Computed values

HSE06+D3(BJ) run on ordered Zr₀.₅Ti₀.₅Te₂ in P2/m, No. 10, (100) biaxial strain, ε = -1.2% finished: lowest q = 0 optical phonon frequency ν_opt (minus sign if imaginary) = 73.56 cm⁻¹
HISS run on Zr₅Te in Cmmm, No. 65, at a pressure of 8 GPa finished: lowest q = 0 optical phonon frequency ν_opt (minus sign if imaginary) = -99.38 cm⁻¹